Calculated properties

crystal; symmetry; theory; electrons per atom (filled shells, Sc 3d); band centre from the Fermi level (filled shells, Sc 3d) [eV]; electrons per atom (filled shells, Co 3d); band centre from the Fermi level (filled shells, Co 3d) [eV]; electrons per atom (filled shells, Rh 4d); band centre from the Fermi level (filled shells, Rh 4d) [eV]
intermetallic Sc4Co2RhGa; #166; DFT (r2SCAN); 1.9; -1.90; 7.8; -1.93; 8.4; -2.78